Computed values

- an O vacancy near the interface of Al2O3 on In-terminated InP(001), 0.1 Å into the amorphous Al2O3 from interface 1, the upper cation-terminated (001) face of InP against Al2O3, at a site bonded to 1 Al + 2 In: DFT-r2SCAN (remark: one site in one model; includes a wider rearrangement of the stack; not converged with the cell's size; a lower structure may be missing; the same calculation in HSE06 missed its lab check) transition level above valence band of InP (+2/0) 0.11 eV